r2SCAN gives a-Hf-Y-Zr-O-N (cation ratio Hf:Y:Zr = 45:31:24, N/(N+O) = 0.5) (remark: a learned potential made the glass) a static dielectric constant of 24.8.